Simulation summary

[PBE] MnNiP in P-62m, +1.6% biaxial strain in the (11-20) plane, other dimensions held: magnetic moment per atom = 0.8 μ_B/atom
[r2SCAN] RbFe4SbO7 in P6_3mc, No. 186: magnetic moment per atom = 0.0 μ_B/atom